DFT results

HSE06 hybrid DFT predicts that tetragonal Na3TcO5 (#129) has a theoretical minimum vertical gap between the valence and conduction bands of 2.94 eV.